At the r2SCAN on r2SCAN+rVV10 geometries level, a surface W atom (bonded to 10 W, and to C of the adsorbate; level with the adsorbate-free surface's top heavy atom; one of 3 alike) beside intact adsorbed CO on bare W(110) (coverage 0.88 per nm²) shows a ground-state partial charge on W from Bader analysis of 0.10 e, a Bader charge on W in the core-hole state, including the charge of the hole of -0.47 e and a range of initial-state W 4f7/2 core-level shifts among like atoms (max − min) of 0.18 eV.